DFT results

Q: What does B2GP-PLYP-D3(BJ)//ωB97X-D3(BJ) give for the gas-phase dissociation WO(OMe) → WO + OCH3 (remark: not checked against measurements; a ground state's spin is unsure)?
A: The bond dissociation energy at 0 K is 4.44 eV.

Task: estimate the HSE06 on r2SCAN+rVV10 geometries result for polar orthorhombic (Pca21) HfO2 with Sn on 25% of the cation sites (stress-free, one quasi-random Hf24Sn8O64 cell, uniform polarization reversal with oxygen crossing the cation planes, through Pbcm).
Answer: calculated band gap (at the transition state) 4.64 eV

Task: estimate the ωB97M-V/SMD//B3LYP-D4 result for the aqueous cleavage of the Ge-H bond of GeH(GeH3)2-H (a cluster model of germanium) by OH⁻ (6 further explicit waters, etchant at 1 mol/L, direct path with no adduct) (remark: this method missed its lab check; ωB97M-V's barriers for Ge and SiGe are far above those from measured etch rates).
Answer: gas-phase electronic part of the Gibbs energy barrier at 25 °C 35.3 kJ/mol, continuum solvation part of the Gibbs energy barrier at 25 °C 35.9 kJ/mol, zero-point part of the Gibbs energy barrier at 25 °C -4.0 kJ/mol, thermal enthalpy part of the Gibbs energy barrier at 25 °C 1.1 kJ/mol and entropic (-TΔS) part of the Gibbs energy barrier at 25 °C 48.7 kJ/mol

Task: estimate the r2SCAN+rVV10 result for zinc blende Al0.67Sc0.33N with Mg on 2.08% of the cation sites and Ti on 2.08% of the cation sites (stress-free, one quasi-random Al30Sc16TiMgN48 cell) (remark: not checked against measurements).
Answer: energy relative to the wurtzite phase 112.5 meV per formula unit

Q: What does PBE0-D3(BJ)/SMD//B3LYP-D4 give for wet-chemical scission of the organosilicate low-k model compound Si(OSiH3)2(CH3)–OSiH3 at its Si–O bond by HF combined with H3PO4 in aqueous medium (3 further explicit waters, etchant at 1 mol/L, its parts already together, associative path) (remark: this method missed its lab check)?
A: The Gibbs energy of the reactant complex relative to the separated reactants (25 °C) is 28.1 kJ/mol, the Gibbs energy of the first transition state relative to the separated reactants (Si-F forms and H transfer, 25 °C) is 81.2 kJ/mol, the Gibbs energy of the first intermediate relative to the separated reactants (adduct, 25 °C) is 68.9 kJ/mol, the Gibbs energy of the second intermediate relative to the separated reactants (adduct, 25 °C) is 56.3 kJ/mol, the Gibbs energy of the third transition state relative to the separated reactants (Si-O breaks, 25 °C) is 58.6 kJ/mol and the Gibbs energy of the product complex relative to the separated reactants (25 °C) is 22.5 kJ/mol.

Task: estimate the RPBE result for an adsorbed Ni atom on Ni/Si-terminated NiSi(010) (MnP structure) (ideal cut) (remark: the same calculation in r2SCAN missed its lab check on pure metals' adatoms; its lowest form is Si vacancy plus Si on Ni's site plus 2 × Ni adatom; this ideal face wouldn't be stable in equilibrium).
Answer: migration barrier (along [100]) 0.73 eV, saddle-point energy relative to the unreconstructed defect (along [100]) 0.62 eV, migration barrier (across [100]) 0.93 eV and saddle-point energy relative to the unreconstructed defect (across [100]) 0.81 eV

Q: What does rev-vdW-DF2 give for the formation of AlBr2* and CH3CH(CH2)CH3* from Al(CH3CH(CH2)CH3)Br2* on the Al-terminated γ-TiAl(110) slab (remark: this method missed its lab check; the saddle has no imaginary mode on a rigid slab)?
A: The activation barrier from the adsorbed reactant is 0.34 eV and the energy of the transition state relative to the gas-phase reactant is -1.62 eV.

Q: What does HISS give for Mo on C's site in C in Fd-3m (net spin 2 μB at charge 0 and 1 μB at charge -1) (remark: such values missed their lab check)?
A: The vertical emission energy if radiative (electron capture at charge 0) is 1.45 eV, the vertical photoionization energy (electron release from charge -1) is 1.50 eV, the vertical emission energy if radiative (hole capture at charge -1) is 4.52 eV and the vertical photoionization energy (hole release from charge 0) is 4.57 eV.

Q: What does PBEsol on rescaled r2SCAN geometries give for an additional Cl atom in a-Ta36Si14N50 (in one cell, at the most stable site, with nearby atoms Ta 2.52, Ta 2.54, Ta 2.75, N 2.84, Ta 2.86, N 2.87, N 2.88 Å away, without zero-point energy) (remark: not checked against measurements; a most stable site has a host atom moved to another place, and a lower one may have been missed; a learned potential made the glass)?
A: The solution energy at the most stable site (per atom, from Cl2 gas) is -1.98 eV.

Q: What does r2SCAN-D4//PBE0-D3(BJ) give for the gas-phase reaction Pt(acac)2 → Pt(acac)(CH3) + CH3C(O)CHCO (acac: acetylacetonate) (remark: the same calculation in ωB97M-V missed its lab check on main-group barriers; the saddle lies below the separated products; a bond opens before this saddle, over an unknown barrier)?
A: The activation enthalpy at 298 K (one step) is 173.0 kJ/mol.

Task: estimate the PBEsol ΔSCF on r2SCAN+rVV10 geometries result for amorphous Si3N4 bearing 4.3 NH2 groups and 4.3 NH groups per square nanometer (remark: its lab check passed, but had no case like this; one small patch, and a learned potential made the glass; the surface is metastable, as it has a lower form).
Answer: core-level Si 2p3/2 binding energy (interior line, about 5 Å deep, from the vacuum level, calibrated to one measured line) 105.11 eV and core-level N 1s binding energy (interior line, about 5 Å deep, from the vacuum level, calibrated to one measured line) 401.17 eV

Q: What does HSE06 on r2SCAN geometries give for the 90° basal-plane Shockley partial in SiC in P63mc (4H polytype, Burgers vector 1/3⟨1-100⟩, line along ⟨11-20⟩, glide plane (0001), core structure: glide set, with the double-period reconstruction, dipole array with cores 19 Å apart) (remark: not checked against measurements)?
A: The line energy (core, elastic and stacking fault parts, mean of the C and Si cores) is 1.375 eV/Å.

Q: What does HSE06 on r2SCAN geometries give for an In atom (bonded to 6 O; 2.64 Å from the defect) at an O vacancy (charge 0; the missing O was bonded to 4 In; nearest metals In at 1.7 Å, In at 2.2 Å, In at 2.3 Å, In at 2.6 Å and Zn at 3.1 Å) in amorphous In-Zn mixed oxide with a molar In-to-Zn ratio of 1:1 (remark: such values missed their lab check, which had only other elements; a learned potential made the glass; includes a lasting rearrangement of the glass)?
A: The quadrupole coupling C_Q of ¹¹⁵In is -267 MHz.

Task: estimate the ωB97M-V//ωB97X-D3(BJ) result for the gas-phase ion-pair formation e⁻ + SiF3(NHMe) → SiF2(NHMe)⁺ + F⁻ + e⁻ (remark: not checked against measurements).
Answer: thermochemical threshold energy at 0 K 10.87 eV

Q: What does r2SCAN+rVV10 give for a free-standing α-Al2O3(0001) thin film (corundum, R-3c, 8 cation layers) (indexed on a 4.8 × 4.8 × 13.0 Å cell, with 2 H2O taken up on each face per 20 Å² cell) (remark: the same calculation in HSE06 missed its lab check; some molecules are loosely bound and turn easily; sensitive to the arrangement of H; the k-mesh can miss a band edge)?
A: The ionisation energy (from the bulk band edge, mean of both faces) is 7.37 eV.

Task: estimate the r2SCAN+rVV10//rev-vdW-DF2 result for CH3C(N)NC(CH2)CHO* + O* → CH3C(N)NC(CH2)CO* + OH* on Cu(111) (remark: not checked against measurements).
Answer: reaction energy (each species adsorbed separately) -0.03 eV

Task: estimate the ωB97M-V/C-PCM//B3LYP-D4 with no outer waters and a literature proton hydration energy result for the aqueous equilibrium [Zn(C3H2O4)(H2O)4] ⇌ [Zn(C3H2O4)(OH)(H2O)3]⁻ + H⁺ (ligand, in any protonation state: malonate) (remark: the same calculation in ωB97M-V/SMD missed its lab check).
Answer: pKa at 25 °C 11.4

Task: estimate the transition-state theory on r2SCAN+rVV10 result for the reaction O-H* + Hf(OiPr)4 → O-Hf(OiPr)3* + iPrOH (Hf(OiPr)4 = tetraisopropoxohafnium) on methylated amorphous SiO2 (a model of SiOCH), with 2.8 Si-CH3 and 1.4 OH per nm² (1.45 nm² cell, gas at 10 Pa) (remark: not checked against measurements; one patch of a glass that a learned potential made; the slab may have a lower form).
Answer: Arrhenius activation energy of desorption of the gaseous product (250 °C) 0.88 eV, log10 of the prefactor of desorption of the gaseous product in s⁻¹ (250 °C) 17.6 and log10 of the rate constant of desorption of the gaseous product in s⁻¹ (250 °C) 9.1

Q: What does r²SCAN give for an O atom (bonded to 1 In and 3 Zn; 2.99 Å from the defect) at interstitial H (charge +1; as a hydroxyl; nearest metals Zn at 2.4 Å, Zn at 2.5 Å, Zn at 2.6 Å, In at 2.7 Å and Zn at 2.8 Å) in amorphous In-Zn mixed oxide with a molar In-to-Zn ratio of 1:3 (remark: such values missed their lab check; a learned potential made the glass; includes a lasting rearrangement of the glass)?
A: The quadrupole coupling C_Q of ¹⁷O is -3.17 MHz and the field-gradient asymmetry η is 0.56.

Q: What does LAK with a full core hole on r2SCAN geometries give for an O atom (of a hydroxyl; neighbours Ga at 1.86 Å (which has 4 O), Ga at 1.96 Å (5 O); H at 0.994 Å; 0.99 Å from the defect) at interstitial H (charge +1; as a hydroxyl; nearest metals Ga at 2.4 Å, Ga at 2.5 Å, Ga at 2.6 Å, Ga at 2.7 Å and Ga at 3.2 Å) in amorphous Ga2O3 (remark: such values missed their lab check; a learned potential made the glass)?
A: The shift of the onset of the O K-edge absorption (relative to the same atom without the defect) is 1.51 eV and the shift of the centroid of the O K-edge absorption (relative to the same atom without the defect) is 0.98 eV.

Q: What does CCSD(T)//ωB97X-D3(BJ) give for dissociative electron attachment to gas-phase BHFCl yielding BFCl⁻ + H (remark: not checked against measurements)?
A: The thermochemical threshold energy at 0 K is 3.11 eV.

Q: What does r2SCAN+rVV10 give for a shorted capacitor of polar (Pca21) Hf0.5Zr0.5O2 (001) between Mo(110) electrodes (8 cation planes thick, ordered alloy, bcc Mo strained to fit the film, abrupt single-domain model, polarization counted from cubic fluorite, with 1/2 N added for each outermost cation at its top interface, polarized away from the top interface, at the interface that the polarization points away from) (remark: not checked against measurements)?
A: The distance from the film's outermost cations to the electrode's first plane is 2.94 Å, the buckling of the electrode's first plane is 0.40 Å, the Bader charge of the nearer half of the electrode is 7.56 e/nm², the mean Bader charge of the film's outermost N is -1.46 e, the mean Bader charge of the film's outermost O is -1.21 e and the greatest height of the film's N beyond its outermost cations is 1.63 Å.

Q: What does r2SCAN+rVV10 give for the reaction Al-O + H2O → Al-OH + H-O of one molecule with one Al-O bond in glassy Al3O3N (at one 1.79 Å bond picked as typical, with the attacked Al bonded to 2 O and 2 N, and the leaving O to 3 Al at angles of 89° and 131° to the bond) (remark: not checked against measurements; a learned potential made the glass; other bonds change too; the search is unsure in glasses with a metal)?
A: The energy of the molecule beside the bond before it reacts (relative to the free gas and the empty glass) is 1.10 eV.

Task: estimate the rev-vdW-DF2 result for Al(acac)Cl* → Al(acac)* + Cl* on the Al/Ni-terminated NiAl(110) surface (acac: acetylacetonate) (remark: this method missed its lab check; the top lies below the separated reactants or products).
Answer: activation barrier from the adsorbed reactant 0.58 eV

Q: What does transition-state theory on PBEsol give for a single Rh adatom on Rh(111) under 1.5% of biaxial compression (remark: not checked against measurements; only a scale, as the barrier is under 3 kT)?
A: The rate per path of hopping in the easiest direction (400 °C) is 1.3e+11 s⁻¹.

Q: What does ωB97M-V/SMD//B3LYP-D4 give for TS1 for Si–O cleavage by HF in the SiO2 cluster model Si(OH)F2-OSi(OH)3 in aqueous solution (3 further explicit waters, etchant at 1 mol/L, associative path; at this point: Si-F forms)?
A: The Si-O Wiberg bond order (bond to the leaving group) is 0.73, the intrinsic atomic orbital charge on the central Si is 2.04 e, the intrinsic atomic orbital charge on the leaving O is -1.02 e and the Si-F Wiberg bond order (forming bond) is 0.18.

Q: What does ωB97M-V/C-PCM//B3LYP-D4 give for the solution-phase reaction CH3C(O)OOH + SiH(OH)(SiH3)(OSiH3) → CH3COOH + Si(OH)2(SiH3)(OSiH3) (solvent: water) (undissociated molecules at 1 mol/L in pure water, no explicit solvent) (remark: checked against only a few measurements)?
A: The Gibbs energy of reaction at 25 °C is -449.3 kJ/mol.

Task: estimate the r2SCAN+rVV10 result for the etch step (*NH)2(*O)Si(OH) + HF(g) + NH3(g) → (*NH)2(*O)SiF + H2O(g) + NH3(g) (HF replacing OH, with NH3 as the proton's relay) on a-Si2N2O with coverages of 1.7 nm⁻² for NH2, 3.4 nm⁻² for OH and 3.4 nm⁻² for NH (at the Si that starts bonded to O at 1.62, O at 1.66, N at 1.70 and N at 1.73 Å, whose 1.62 Å bond breaks, 1.18 nm² cell) (remark: one patch of a glass that a learned potential made; one site of one small amorphous model; the surface is metastable, as it has a lower form).
Answer: calculated gap of the thin slab with its surface states (before the step) 4.44 eV

Task: estimate the PBEsol ΔSCF on HSE06+D3(BJ) geometries result for an Al atom (bonded to 4 O at 1.69 to 1.87 Å; 2.0 Å into the amorphous Al2O3 from the interface) in a stack of a-Al2O3-coated WSe2 monolayer (remark: atoms' shifts narrowly missed their lab check; one small model of the interface; the frozen core made Al's shifts 12% off in test molecules).
Answer: core-level Al 2p binding-energy shift (relative to the mean line inside the amorphous Al2O3) -1.12 eV, initial-state part of the Al 2p shift (relative to the mean line inside the amorphous Al2O3) -1.10 eV and final-state (screening) part of the Al 2p shift (relative to the mean line inside the amorphous Al2O3) -0.02 eV

Q: What does rev-vdW-DF2 give for Cl replacing one Ni atom at a depth of 4.4 Å in Ni-terminated δ-Ni2Si(100) (axes b < a < c) (remark: metastable, as a structure with a displaced host atom lies lower)?
A: The height of Cl above the clean surface's top atoms is -3.84 Å, the displacement of Cl from the lattice site is 0.58 Å, the distance from Cl to the nearest Ni is 2.34 Å, the distance from Cl to the nearest Si is 2.61 Å, the Bader charge of Cl is -0.58 e and the largest displacement of a host atom is 0.56 Å.

Task: estimate the r²SCAN result for the Σ9 (114)[1-10] symmetric tilt grain boundary in rock-salt HfN (remark: not checked against measurements).
Answer: work of separation to the crystal's plain, relaxed faces 2.46 J/m² and work of cleaving the perfect crystal on the boundary's planes 4.25 J/m²

Task: estimate the HSE06 on r2SCAN geometries result for a Zn atom (bonded to 4 O at 1.91 to 2.03 Å) in amorphous indium gallium zinc oxide with an atomic ratio of In:Ga:Zn = 2:1:2 (defect-free, quenched sample 3) (remark: such values missed their lab check; a learned potential made the glass).
Answer: quadrupole coupling C_Q of ⁶⁷Zn 8.5 MHz